DFT results

## β-Si3N4(0001) with 6.0 OH and 6.0 NH per nm², dicarbonyl(cyclopentadienyl)(ethyl)ruthenium adsorbed, 1.50 nm² cell, gas at 10 Pa
transition-state theory on HSE06-D3(BJ)//r²SCAN+rVV10 results
remark: not checked against measurements; the slab has a lower form
log10 of the equilibrium fractional coverage by the intact molecule, ignoring reactions (250 °C): -7.6

## unsupported ultrathin film of rutile-phase SnO₂ (P42/mnm) consisting of 4 cation planes parallel to (110), under +2% biaxial strain, clean surfaces
one-shot HSE06 on r²SCAN+rVV10 orbitals and geometries results
remark: not checked against measurements; the k-mesh can miss a band edge
ionisation energy (mean of both faces): 8.59 eV

## the reaction Al(CH3CH(CH2)CH3)3(g) + Co(EtCp)2(g) → CoAl(s) + 2 cyclo[C(CHCH3)CHCHCHCH](g) + CH3CH(CH3)CH3(g) + 2 CH3C(CH2)CH3(g) + 3/2 H2(g)
ωB97M(2) with measured sublimation enthalpies and rev-vdW-DF2's formation energy of the solid results
remark: the same calculation in ωB97M-V missed its lab check
reaction enthalpy at 298 K: 2.90 eV

## gaseous MoClBr2⁺, cation of: dibromochloromolybdenum
ωB97M-V//ωB97X-D3(BJ) results
ground-state spin multiplicity: 3

## gaseous HfMe(NMe2), name: (dimethylamido)(methyl)hafnium
ωB97M-V without VV10//ωB97X-D3(BJ) results
remark: not checked against measurements; the spin-orbit correction may lower a closed shell slightly too much
mean static electronic polarizability: 19.0 Å³

## non-crystalline In–Ga–Zn oxide with [In]:[Ga]:[Zn] = 2:2:1, In atom (bonded to 5 O; 3.41 Å from the defect) at interstitial H (charge -1; as H on metal; nearest metals In at 1.8 Å, Ga at 1.9 Å, Zn at 3.3 Å, In at 3.4 Å and In at 3.4 Å)
DFT (r2SCAN) results
remark: not checked against measurements; a learned potential made the glass; usually not the lowest form at this charge; includes a lasting rearrangement of the glass; without the cell's charged background, about 0.2 eV higher per unit of positive charge; with the core hole its sign may differ
initial-state In 1s binding-energy shift (relative to its element's mean in the defect-free film): 0.01 eV
initial-state In 1s binding-energy shift (relative to the same atom without the defect): 0.00 eV

## Mo(C₆H₆)₂ adsorbed on α-cristobalite SiO₂(101) with a mixed termination of 2.4 trimethylsiloxy and 2.4 OH nm⁻², non-dissociative adsorption, θ = 0.61 nm⁻²
r²SCAN+rVV10 results
remark: not checked against measurements; one of several forms of this termination
adsorption energy (negative if bound): -0.53 eV

## scission of SiHF₂* into SiF₂* and H* on the (011) face of IrSi terminated by Si (axes b < a < c)
r²SCAN+rVV10//rev-vdW-DF2 results
remark: not checked against measurements
reaction energy (each species adsorbed separately): -0.40 eV

## bare Ru(0001) slab, tricarbonyl(trimethylenemethane)ruthenium adsorbed on a full inhibitor layer of methanethiol (bound by MeSH → CH3S* + ½ H2; 6.3 per nm²), less one molecule per cell,, surface cell area 1.57 nm², p = 10 Pa
transition-state theory on r²SCAN+rVV10 results
remark: not checked against measurements; with estimated vibrations
log10 of the equilibrium fractional coverage by the intact molecule, ignoring reactions (250 °C): -8.5

## BN (F-43m), Sb on B's site, charge +1, 1 unpaired electron, no free-carrier scattering, 1e20 defects/cm³
r²SCAN + T-matrix and Boltzmann transport results
remark: this method missed its lab check on dopants that give free carriers; leaves out scattering by the defect's spin or reorientation
mean phonon-defect scattering rate from the mass change alone (3 THz): 2.8 ns⁻¹
mean phonon-defect scattering rate from the mass change alone (4 THz): 15 ns⁻¹
mean phonon-defect scattering rate from the mass change alone (6 THz): 660 ns⁻¹
mean phonon-defect scattering rate from the mass change alone (8 THz): 250 ns⁻¹
mean phonon-defect scattering rate from the mass change alone (12 THz): 66 ns⁻¹
mean phonon-defect scattering rate from the mass change alone (16 THz): 57 ns⁻¹

## the gas-phase reaction TeH(NCO) → Te + HNCO
PBE0-D3(BJ) results
remark: not checked against measurements; spin-orbit coupling is treated only roughly
reaction enthalpy at 298 K: 53.9 kJ/mol
reaction entropy at 298 K and 1 bar: 107 J/(mol K)

## decomposition of adsorbed Mo(C₂H₄)I₃ to adsorbed MoI₃ and adsorbed C₂H₄ on the Mo(110) surface
harmonic transition-state theory on RPBE//rev-vdW-DF2 results
remark: a bond is so stretched that an adsorbate may be little more than its pieces; the barrier may be far too high, as the path may not begin at the reactant's lowest pose; only an estimate, as no saddle converged
log10 of the backward rate constant in s⁻¹ (300 °C, per site at unit coverages): 4.8

## coincidence interface of Ru(0001) with Si-terminated 3C-SiC(111), 4:3 coincidence cell, rotation angle 30°, SiC strained by 1.4% and 1.4%
DFT (r2SCAN) results
remark: an idealized interface
shortest Ru-C distance across the interface: 2.71 Å
shortest Ru-Si distance across the interface: 2.44 Å

## pair of neutral Zn and Ge atoms in vacuum, lowest-energy electronic solution found, classical scattering integral over the repulsive part of the pair potential, energy as E_CM
scalar-relativistic r²SCAN results
remark: not checked against measurements
momentum-transfer cross section (at 100 eV): 3.64 Å²
momentum-transfer cross section (at 300 eV): 2.33 Å²
momentum-transfer cross section (at 1000 eV): 1.27 Å²
momentum-transfer cross section (at 3000 eV): 0.646 Å²

## B1 magnesia, pair made of a Ni dopant on a Mg site and a Mg-site vacancy, in the energetically most favorable arrangement on its migration route
DFT (r2SCAN) results
remark: a rival form or path lies close; not checked against measurements
relaxation volume (charge -2, Fermi level at the valence band top): 3.5 Å³
relaxation volume (charge -2, Fermi level at the conduction band bottom): -16.1 Å³

## Si (Fd-3m) doped with 1.56 at.% substitutional Bi (7.7×10²⁰ cm⁻³), periodic neutral impurities, r2SCAN lattice of the undoped host, spin-orbit coupling neglected
DFT (r2SCAN) results
remark: the same calculation in HSE06 missed its lab check
calculated change in the band gap on doping (between the host-like band edges): -0.058 eV

## substitutional Ni at the Ti site 1.0 Å below the Si-terminated C54-TiSi₂(111) surface, indices refer to a cell with a < b < c
BEEF-vdW on rescaled rev-vdW-DF2 geometries results
remark: the same calculation in rev-vdW-DF2 missed its lab check on pure metals; the clean surface is partly reconstructed
substitution energy (Ni taken from ferromagnetic solid Ni, Ti returned to solid Ti): 0.78 eV
segregation energy (from the like site 4.7 Å deep, negative if this site is favored): -1.18 eV

## hydroxylated m-ZrO₂(1̄11) with 4.5 bridging OH/nm², methoxo(methyl)bis(methylcyclopentadienyl)hafnium adsorbed, A = 1.33 nm² per cell
transition-state theory on r²SCAN+rVV10 results
remark: not checked against measurements; includes a rearrangement of the surface
Arrhenius activation energy of molecular desorption (250 °C): 1.49 eV
log10 of the prefactor of molecular desorption in s⁻¹ (250 °C): 21.6
log10 of the rate constant of molecular desorption in s⁻¹ (150 °C): 3.8
log10 of the rate constant of molecular desorption in s⁻¹ (250 °C): 7.2
log10 of the rate constant of molecular desorption in s⁻¹ (350 °C): 9.5
log10 of the rate constant of molecular desorption in s⁻¹ (450 °C): 11.2

## ordered Ga₀.₁₂₅Al₀.₈₇₅N (#8), Cr dopant on a Ga site, atomically ordered alloy
G₀W₀@r²SCAN + r²SCAN relaxation energies results
remark: less sure for a partly filled d or f shell; a charge may not be stable; an unsure finite-size correction; the host's gap may be too narrow; not converged with the cell's size; not checked against measurements
transition level above valence band (+3/+2): 0.27 eV

## non-crystalline In–Ga–Zn oxide with [In]:[Ga]:[Zn] = 4:2:3, O atom (bonded to 2 In, 1 Ga and 1 Zn; 3.96 Å from the defect) at an O vacancy holding two H (charge 0; as two H on metals; the missing O was bonded to 3 In; nearest metals In at 1.9 Å, In at 2.2 Å, In at 2.3 Å, Zn at 2.9 Å and Zn at 3.2 Å)
HSE06 on r²SCAN geometries results
remark: such values missed their lab check; a learned potential made the glass
quadrupole coupling C_Q of ¹⁷O: 2.51 MHz

## clean CoSi₂(111) surface with Si–Co–Si trilayer termination, Cl atom (in Cl3Zr; bonded to Zr) of reacted ZrCl4 (split into Cl3Zr (on Co and Si) and Cl (on Co and Si)), coverage = 0.91/nm2
r²SCAN on r²SCAN+rVV10 geometries results
remark: other products may be lower
Bader charge of Cl (ground state): -0.60 e
Bader charge of Cl (with the core hole, counting its charge): 0.03 e
adsorbate's gain of Bader electrons with the core hole (which overstates the charge transfer): 0.70

## AlN(101̄0) with coadsorbed NH₂ and H, one on each first-layer Al and N atom, respectively, Al atom (in C2H6Al; bonded to 2 C, and to 2 N of the surface) of the adsorbed product of the step N-H* + AlMe3 → N-AlMe2* + CH4, coverage = 1.08/nm2
HSE06 ΔSCF on r²SCAN+rVV10 geometries results
remark: its lab check passed, but had no case like this; the product may have lower forms
core-level Al 2p3/2 binding-energy shift (relative to the substrate's own line): -0.24 eV

## IrTa (#51), r²SCAN geometry, b < c < a setting
r²SCAN + Boltzmann transport with a constant mean free path results
remark: this method missed its lab check; the bands' parts of the mean Hall coefficient nearly cancel, so unequal scattering could change even its sign
apparent carrier density from the size of the mean Hall coefficient at 295 K: 16.1 ×10²² cm⁻³
Hall mobility at 295 K per nm of mean free path: 0.436 cm²/(V s)

## pair of neutral Cr and Ni atoms in vacuum, interaction energy as a fraction of the bare internuclear repulsion, lowest state identified
scalar-relativistic r²SCAN results
remark: not checked against measurements
screening function (1.2 Å apart): 0.00274
screening function (1.3 Å apart): 0.00170
screening function (1.4 Å apart): 0.00102
screening function (1.5 Å apart): 0.000572
screening function (1.6 Å apart): 0.000276
screening function (1.8 Å apart): -4.63e-05

## the third transition state in the aqueous cleavage of the Ge-O bond of GeCl(OH)2-OGeH3 (a cluster model of GeO2) by HF2⁻, 3 further explicit waters, etchant at 1 mol/L, associative path; at this point: Ge-O breaks
ωB97M-V/SMD//B3LYP-D4 results
Ge-O Wiberg bond order (bond to the leaving group): 0.07
intrinsic atomic orbital charge on the central Ge: 1.66 e
intrinsic atomic orbital charge on the leaving O: -0.84 e

## InGaZnO₄ with an amorphous structure, O atom (bonded to 3 In; 3.30 Å from the defect) at interstitial H (charge -1; as a hydroxyl; nearest metals Zn at 2.4 Å, Zn at 2.5 Å, Zn at 2.6 Å, In at 2.6 Å and Ga at 2.8 Å)
DFT (r2SCAN) results
remark: not checked against measurements; a learned potential made the glass; it may ionize in a larger cell; metals trap two of the electrons, and in HSE06 such forms are almost never as stable as charge +1; without the cell's charged background, about 0.2 eV higher per unit of positive charge; with the core hole its sign may differ
initial-state O 1s binding-energy shift (relative to its element's mean in the defect-free film): -0.91 eV
initial-state O 1s binding-energy shift (relative to the same atom without the defect): -0.03 eV

## Al(C₂H₅)₃I* + Cu* -> Al(C₂H₅)₂I* + Cu(C₂H₅)* step on the Al-terminated θ-CuAl₂(001) slab
RPBE//rev-vdW-DF2 results
remark: this method puts whole depositions too far uphill; the surface itself rearranges
reaction energy (each species adsorbed separately): -0.48 eV

## the gas-phase ion-pair formation e⁻ + SiCl2(NH2) → SiCl2⁺ + NH2⁻ + e⁻
r²SCAN-D4//ωB97X-D3(BJ) results
remark: not checked against measurements
thermochemical threshold energy at 0 K: 11.68 eV

## the aqueous conversion of [Sn(C6H5N3)(OH)(H2O)2]⁺ (distorted seesaw, singlet, ligand bound by 1 ring N, protonated at ring N) to [Sn(C6H4N3)(H2O)3]⁺ (seesaw, singlet, ligand bound by 1 ring N), balanced by liquid water; ligand, in any protonation state: benzotriazole
PBE0-D3(BJ)/SMD//B3LYP-D4 with no outer waters results
remark: not checked against measurements
standard Gibbs energy change at 25 °C: 2.1 kJ/mol

## N on W's site in free-standing monolayer WSi2N4
hybrid DFT (HSE06) results
remark: such sites, shapes and spins missed their lab check
net spin moment (charge +1): 0.0 μB
net spin moment (charge 0): 1 μB
net spin moment (charge -1): 0.0 μB
net spin moment (charge -2): 1 μB

## gas-phase reaction Al(CH3CH(CH3)O)(CH3)2 + Si(OH)3(Si(OH)3) → Al(Si(OH)3)(CH3)2 + Si(OH)3(OCH(CH3)2), second reactant: a molecular model of an oxygen vacancy, which is an Si-Si bond; surface modeled: silica
ωB97M-V//ωB97X-D3(BJ) results
remark: not checked against measurements; another of the model's groups binds in the highest saddle, which may lie too low
transition-state enthalpy at 298 K (relative to the separated reactants, singlet path, step 1 of 2): -49.6 kJ/mol

## Ir(111) (clean surface), O atom (bonded to H and C, and to Ir of the surface) of intact adsorbed MeOH, coverage = 0.98/nm2
r²SCAN ΔSCF on r²SCAN+rVV10 geometries results
remark: not checked against measurements
core-level O 1s binding-energy shift (relative to O bonded to H and C in gaseous MeOH, after adding the adsorbate-free surface's work function): -0.61 eV
initial-state part of the O 1s shift (relative to O bonded to H and C in gaseous MeOH, after adding the adsorbate-free surface's work function): 2.92 eV
final-state (screening) part of the O 1s shift (relative to O bonded to H and C in gaseous MeOH, after adding the adsorbate-free surface's work function): -3.53 eV